At the r2SCAN+rVV10 level, an N atom (in C2CoNO3; bonded to O and Co) of the adsorbed product of the step Co(CO)3(NO) → Co(CO)2(NO)* + CO on hydroxylated monoclinic HfO2(-111) surface (2.3 terminal OH/nm², 2.3 bridging OH/nm²) (adsorbed at an areal density of 0.76/nm²) (remark: the product may have lower forms) shows a length of the N–O bond of 1.16 Å, a length of the N–Co bond of 1.64 Å and a vertical distance above the highest heavy atom of the adsorbate-free surface of 1.2 Å.

According to HSE06 at r2SCAN's lattice, a N–Mg defect pair (NO–MgAl) in theta-alumina (C1-symmetric defect at the 3-fold O site, q = +1) has a N–O bond length at the defect of 1.373 Å.

According to RPBE at r2SCAN's lattice, N substituting for O (NO) in C-type yttrium oxide (C1 geometry, q = +2) has a N–O bond length at the defect of 1.399 Å.